transition-state theory on rev-vdW-DF2//r2SCAN+rVV10 gives the reaction MoO2Cl2 → MoO2Cl* + Cl* at a full inhibitor layer of CF3C2H4SH (bound by CF3C2H4SH → C3H4SF3* + ½ H2; 5.9 per nm²), less one molecule per cell, on bare Mo(110) slab (1.54 nm² slab cell, gas phase at 10 Pa) (remark: not checked against measurements; from a constrained structure, not a true saddle; the rate leaves out the wait in a deeper state, so may be far too fast; the reference layer relaxed to a lower form; the top may be a constrained point on the way into the layer; the top of the way in, as none of the reaction's own was located; with estimated vibrations) a log10 of the net rate per site in s⁻¹ at 250 °C, ignoring competing reactions of -6.0, a log10 of the net rate per site in s⁻¹ at 400 °C, ignoring competing reactions of -4.7 and a log10 of the net rate per site in s⁻¹ at 550 °C, ignoring competing reactions of -3.9.
transition-state theory on HSE06-D3(BJ)//r2SCAN+rVV10 predicts that the reaction Hf(NMe2)4 → HfC8H24N4(H)* (in which the surface's O-H bond parts, with what it took from the surface in brackets; Hf(NMe2)4 = tetrakis(dimethylamido)hafnium) at a full inhibitor layer of dichlorodimethylsilane (bound by SiMe2Cl2 + H* → SiC2H6Cl* + HCl; 3.3 per nm²) on amorphous HfO2 with 6.7×10¹⁴ OH/cm² (1.19 nm² slab cell, gas phase at 10 Pa) (remark: not checked against measurements; one patch of a glass that a learned potential made; the product can fall back, so it assumes a further step that takes 1 s; with estimated vibrations) has a log10 of the net rate per site in s⁻¹ at 150 °C, ignoring competing reactions of -17.5, a log10 of the net rate per site in s⁻¹ at 250 °C, ignoring competing reactions of -18.1 and a log10 of the net rate per site in s⁻¹ at 350 °C, ignoring competing reactions of -18.5.
transition-state theory on rev-vdW-DF2//r2SCAN+rVV10 predicts that the reaction Mo(NMe2)3* + H2 → MoH(NMe2)2* + HNMe2 on methylated amorphous SiO2 (a model of SiOCH), with 2.8 Si-CH3 and 1.4 OH per nm², carrying the product of O-H* + Mo(NMe2)4 → O-Mo(NMe2)3* + HNMe2 (1.45 nm² slab cell, gas phase at 10 Pa) (remark: not checked against measurements; a bond of the adsorbed molecule is much longer than in the gas; a structure isn't fully relaxed; one patch of a glass that a learned potential made; the reference surface isn't in its lowest form; the reference surface relaxed to a lower form; the slab may have a lower form) has a log10 of the net rate per site in s⁻¹ at 150 °C, ignoring competing reactions of -10.6, a log10 of the net rate per site in s⁻¹ at 250 °C, ignoring competing reactions of -8.2, a log10 of the net rate per site in s⁻¹ at 350 °C, ignoring competing reactions of -6.6 and a log10 of the net rate per site in s⁻¹ at 450 °C, ignoring competing reactions of -5.4.
transition-state theory on optB88-vdW//r2SCAN+rVV10 gives the reaction O-H* + Ru(tmm)(CO)3 → O-Ru(CO)3(tmm·H)* (Ru(tmm)(CO)3 = tricarbonyl(trimethylenemethane)ruthenium) at a full inhibitor layer of butylphosphonic acid (bound by BuPO3H2 + OH* → PC4H10O3* + H2O; 3.8 per nm²), less one molecule per cell, on model Ru native oxide: disordered RuO2 overlayer on Ru(0001), 3.8 OH per nm² (1.57 nm² slab cell, gas phase at 10 Pa) (remark: not checked against measurements; a surface atom is drawn up, over an unknown barrier; from a constrained structure, not a true saddle; its electronic state is in doubt; one patch of a glass that a learned potential made; the final products' energy is unknown; the reference layer relaxed to a lower form; with estimated vibrations) a log10 of the net rate per site in s⁻¹ at 150 °C, ignoring competing reactions of -32.9, a log10 of the net rate per site in s⁻¹ at 250 °C, ignoring competing reactions of -26.8 and a log10 of the net rate per site in s⁻¹ at 350 °C, ignoring competing reactions of -22.7.
transition-state theory on rev-vdW-DF2//r2SCAN+rVV10 predicts that the reaction Ru(EtCp)(NC4H4) → C11H12NRu* + H* (by C-H scission, on the surface's metal atoms; Ru(EtCp)(NC4H4) = (ethylcyclopentadienyl)(pyrrolyl)ruthenium) at a full inhibitor layer of bis(dimethylamino)dimethylsilane (bound by SiMe2(NMe2)2 → SiC4H12N* + C2H6N*; 1.1 per nm²), less one molecule per cell, on clean (100)-oriented TiN surface (1.78 nm² slab cell, gas phase at 10 Pa) (remark: not checked against measurements; its electronic state is in doubt; with estimated vibrations) has a log10 of the net rate per site in s⁻¹ at 150 °C, ignoring competing reactions of -8.6, a log10 of the net rate per site in s⁻¹ at 250 °C, ignoring competing reactions of -4.5 and a log10 of the net rate per site in s⁻¹ at 350 °C, ignoring competing reactions of -1.7.
transition-state theory on r2SCAN+rVV10 gives the reaction [C6H5N]H* + Ta(NMe2)5 → [C6H5N]Ta(NMe2)4* + HNMe2 (Ta(NMe2)5 = pentakis(dimethylamido)tantalum) at a full inhibitor layer of aniline (bound by aniline → C6H6N* + ½ H2; 5.4 per nm²) on bare Cu(111) slab (1.48 nm² slab cell, gas phase at 10 Pa) (remark: not checked against measurements; a lower path may exist; an inhibitor lifts off the surface, over an unknown barrier; from a constrained structure, not a true saddle; includes a rearrangement of the surface; its electronic state is in doubt; the final products' energy is unknown; with estimated vibrations) a log10 of the net rate per site in s⁻¹ at 150 °C, ignoring competing reactions of -89.1, a log10 of the net rate per site in s⁻¹ at 250 °C, ignoring competing reactions of -72.4 and a log10 of the net rate per site in s⁻¹ at 350 °C, ignoring competing reactions of -61.1.
transition-state theory on rev-vdW-DF2//r2SCAN+rVV10 predicts that the reaction C4H7O* + H2O → butanal + OH* at a full inhibitor layer of butanal (bound by butanal → C4H7O* + H*; 3.8 per nm²) on clean (001) surface of C54-TiSi2 (1.57 nm² slab cell, gas phase at 10 Pa) (remark: r2SCAN+rVV10 missed its lab check on layers' densities and losses; the loss may only thin the layer; the saddle covers only part of the step; the slab has a lower form) has a log10 of the net rate per site in s⁻¹ at 150 °C, ignoring competing reactions of -2.0, a log10 of the net rate per site in s⁻¹ at 250 °C, ignoring competing reactions of 1.8, a log10 of the net rate per site in s⁻¹ at 350 °C, ignoring competing reactions of 3.6 and a log10 of the net rate per site in s⁻¹ at 450 °C, ignoring competing reactions of 3.4.
transition-state theory on rev-vdW-DF2//r2SCAN+rVV10 gives the reaction MoCl5 → MoCl4* + Cl* at a full inhibitor layer of butanethiol (bound by BuSH → C4H9S* + ½ H2; 5.3 per nm²), less one molecule per cell, on W(110), with half a layer of O in threefold hollows (2×1) (1.70 nm² cell, gas at 10 Pa) (remark: not checked against measurements; a product has no bond to the surface, and might desorb; an unconfirmed saddle; each molecule is taken to wait as the bound ion; the adsorbed precursor is ionized, so this holds only at about one per cell; the product can fall back, so it assumes a further step that takes 1 s; the reference layer relaxed to a lower form; with estimated vibrations) a log10 of the net rate per site in s⁻¹ at 250 °C, ignoring competing reactions of -2.7, a log10 of the net rate per site in s⁻¹ at 400 °C, ignoring competing reactions of -5.1 and a log10 of the net rate per site in s⁻¹ at 550 °C, ignoring competing reactions of -6.6.
transition-state theory on HSE06-D3(BJ)//r2SCAN+rVV10 predicts that the reaction Ru(dmbd)(CO)3 → Ru(dmbd)(CO)2* + CO (Ru(dmbd)(CO)3 = tricarbonyl(2,3-dimethylbutadiene)ruthenium) on hydroxylated wurtzite ZnO(0001), with 5.6 bridging OH per nm² (1.08 nm² cell, gas at 10 Pa) (remark: r2SCAN+rVV10 missed its lab check on sticking probabilities; a lower, reacted state exists; the polar slab has an unscreened field) has a log10 of the net rate per site in s⁻¹ at 150 °C, ignoring competing reactions of -10.6, a log10 of the net rate per site in s⁻¹ at 250 °C, ignoring competing reactions of -8.9, a log10 of the net rate per site in s⁻¹ at 350 °C, ignoring competing reactions of -7.8 and a log10 of the net rate per site in s⁻¹ at 450 °C, ignoring competing reactions of -6.9.
transition-state theory on optB88-vdW//r2SCAN+rVV10 gives the reaction MoH2(C5H5)* + H2 → MoH3* + CpH on amorphous Al2O3 with 7.2 OH per nm², carrying the product of O-H* + MoCp2H2 → O-MoH2(C5H5)* + CpH (1.11 nm² slab cell, gas phase at 10 Pa) (remark: not checked against measurements; a lower path may exist; a spin crossing wasn't calculated; one patch of a glass that a learned potential made; the product can fall back, so it assumes a further step that takes 1 s; the slab has a lower form) a log10 of the net rate per site in s⁻¹ at 150 °C, ignoring competing reactions of -18.3, a log10 of the net rate per site in s⁻¹ at 250 °C, ignoring competing reactions of -16.8, a log10 of the net rate per site in s⁻¹ at 350 °C, ignoring competing reactions of -15.8 and a log10 of the net rate per site in s⁻¹ at 450 °C, ignoring competing reactions of -13.9.
transition-state theory on rev-vdW-DF2//r2SCAN+rVV10 gives the reaction [C8H17O3P]H* + Ru(EtCp)2 → [C8H17O3P]Ru(EtCp)* + EtCpH (Ru(EtCp)2 = bis(ethylcyclopentadienyl)ruthenium) at a full inhibitor layer of octylphosphonic acid (bound by OctPO3H2 + NH2* → PC8H18O3* + NH3; 4.3 per nm²) on amorphous Si3N4 with 4.3 NH2 and 4.3 NH per nm² (1.16 nm² cell, gas at 10 Pa) (remark: not checked against measurements; from a constrained structure, not a true saddle; its edge-sharing tetrahedra may be unusually reactive; one patch of a glass that a learned potential made; the final products' energy is unknown; the slab has a lower form; with estimated vibrations) a log10 of the net rate per site in s⁻¹ at 150 °C, ignoring competing reactions of -89.3, a log10 of the net rate per site in s⁻¹ at 250 °C, ignoring competing reactions of -72.5 and a log10 of the net rate per site in s⁻¹ at 350 °C, ignoring competing reactions of -61.1.
transition-state theory on optB88-vdW//r2SCAN+rVV10 gives the reaction O-H* + Ru(dmbd)(CO)3 → O-Ru(CO)3(dmbd·H)* (Ru(dmbd)(CO)3 = tricarbonyl(2,3-dimethylbutadiene)ruthenium) on amorphous Si2N2O surface model with NH2, OH and NH groups at respective areal densities of 1.7, 3.4 and 3.4 nm⁻² (1.18 nm² slab cell, gas phase at 10 Pa) (remark: r2SCAN+rVV10 missed its lab check on sticking probabilities; its edge-sharing tetrahedra may be unusually reactive; one patch of a glass that a learned potential made; the product can fall back, so it assumes a further step that takes 1 s; the slab has a lower form; with estimated vibrations) a log10 of the net rate per site in s⁻¹ at 150 °C, ignoring competing reactions of -15.3, a log10 of the net rate per site in s⁻¹ at 250 °C, ignoring competing reactions of -12.7, a log10 of the net rate per site in s⁻¹ at 350 °C, ignoring competing reactions of -11.0 and a log10 of the net rate per site in s⁻¹ at 450 °C, ignoring competing reactions of -10.9.